Computed values

* CuV2O6 (P-1, triclinic), (100)-oriented surface: r2SCAN meta-GGA surface energy γ 0.54 J/m^2
* orthorhombic CaCl2 (Pnnm), (110) surface: r2SCAN meta-GGA surface energy γ 0.28 J/m^2
* MgAl2SiN4 (Pmn21, orthorhombic), (210)-oriented surface: r2SCAN meta-GGA surface energy γ 2.34 J/m^2
* ScTcGa (Imma, orthorhombic), (110)-oriented surface: r2SCAN meta-GGA surface energy γ 1.85 J/m^2